Calculated properties

Crystal	System	Method	Remark	Result
clean (0001) surface of cobalt	HfCl4 adsorbed on a full inhibitor layer of trimethoxy(propyl)silane (bound by Si(nPr)(OMe)3 → SiC6H15O3* + ½ H2; 1.4 per nm²), cell footprint 1.47 nm²	transition-state theory on optB88-vdW//r2SCAN+rVV10	not checked against measurements; the inhibitors move aside, over an unknown barrier; with estimated vibrations	Arrhenius activation energy of molecular desorption (250 °C) 2.40 eV; log10 of the rate constant of molecular desorption in s⁻¹ (150 °C) -12.3; log10 of the rate constant of molecular desorption in s⁻¹ (250 °C) -6.8; log10 of the rate constant of molecular desorption in s⁻¹ (350 °C) -3.1
pristine (100) surface of TiN	MoO2Cl2 adsorbed on a full inhibitor layer of octylphosphonic acid (bound by OctPO3H2 → PC8H18O3* + ½ H2; 5.0 per nm²), surface cell area 1.78 nm², p = 10 Pa	transition-state theory on rev-vdW-DF2//r2SCAN+rVV10	not checked against measurements; with estimated vibrations	log10 of the equilibrium fractional coverage by the intact molecule, ignoring reactions (400 °C) -11.0
Si(100)-(2×1), with one OH and one H on each dimer, and every OH on the same side of the row	reaction O-H* + RuCp2 → O-Ru(C5H5)* + CpH (RuCp2 = bis(cyclopentadienyl)ruthenium), 1.18 nm² cell	rev-vdW-DF2//r2SCAN+rVV10	r2SCAN+rVV10 missed its lab check on barriers	activation barrier (from the adsorbed state) 2.11 eV; transition-state energy (relative to the separated reactants) 1.33 eV
a-HfO$_2$ with 6.7 F/nm²	reaction Mo(CO)6 → Mo(CO)5* + CO, cell footprint 1.19 nm²	r2SCAN+rVV10	one patch of a glass that a learned potential made; the slab has a lower form	Mo-F distance at the transition state (a bond that the reaction forms) 2.62 Å; Mo-C distance at the transition state (a bond that the reaction breaks) 2.75 Å; lower bound on the transition state's imaginary frequency 149 cm-1; zero-point correction to the transition-state energy (relative to the separated reactants) -0.01 eV
clean (110) surface of molybdenum	reaction Mo(cht)(CO)3 → Mo(cht)(CO)2* + CO* (Mo(cht)(CO)3 = tricarbonyl(cycloheptatriene)molybdenum) at a full inhibitor layer of aniline (bound by aniline → C6H6N* + ½ H2; 2.6 per nm²), surface cell area 1.54 nm², p = 10 Pa	transition-state theory on r2SCAN+rVV10	not checked against measurements; from a constrained structure, not a true saddle; the top is only an upper limit; the top may be a constrained point on the way into the layer; with estimated vibrations	log10 of the net rate per site in s⁻¹, ignoring competing reactions (150 °C) -25.3; log10 of the net rate per site in s⁻¹, ignoring competing reactions (250 °C) -21.3; log10 of the net rate per site in s⁻¹, ignoring competing reactions (350 °C) -18.6
disordered RuO2 layer on Ru(0001), with 3.8 OH per nm² (a model of ruthenium's native oxide)	reaction O-H* + Ru(EtCp)2 → O-Ru(EtCp)* + EtCpH (Ru(EtCp)2 = bis(ethylcyclopentadienyl)ruthenium) at a full inhibitor layer of aniline (bound by aniline + OH* → C6H6N* + H2O; 3.8 per nm²), less one molecule per cell,, 1.57 nm² cell	r2SCAN+rVV10	its electronic state is in doubt; one patch of a glass that a learned potential made	Bader charge of the reacting O atom at the transition state -0.93 e; Bader charge of the reacting H atom at the transition state 0.39 e; Bader charge of the reacting Ru atom at the transition state 0.85 e; Bader charge of the reacting C atom at the transition state -0.14 e
OH-covered wurtzite CoO(0001) (5.7 bridging OH/nm²) as a model for the native oxide on Co	reaction O-H* + HfCp(NMe2)3 → O-Hf(C5H5)(NMe2)2* + HNMe2 (HfCp(NMe2)3 = (cyclopentadienyl)tris(dimethylamido)hafnium), surface cell area 1.40 nm², p = 10 Pa	transition-state theory on HSE06-D3(BJ)//r2SCAN+rVV10	r2SCAN+rVV10 missed its lab check on sticking probabilities; an upper limit; no saddle was found	log10 of the reaction probability per collision (250 °C) 0.0
clean (110) surface of tungsten	reaction TaCl5 → TaCl4* + Cl* at a full inhibitor layer of aniline (bound by aniline → C6H6N* + ½ H2; 2.7 per nm²), less one molecule per cell,, surface cell area 1.48 nm², p = 10 Pa	transition-state theory on r2SCAN+rVV10	not checked against measurements; with estimated vibrations	Arrhenius activation energy of the reaction from the adsorbed state (400 °C) 0.58 eV; log10 of the prefactor of the reaction from the adsorbed state in s⁻¹ (400 °C) 13.2; log10 of the rate constant of the reaction from the adsorbed state in s⁻¹ (400 °C) 8.9; log10 of the reverse rate constant in s⁻¹ (400 °C) 12.0; log10 of the forward rate per site in s⁻¹, ignoring the reverse reaction (400 °C) 4.0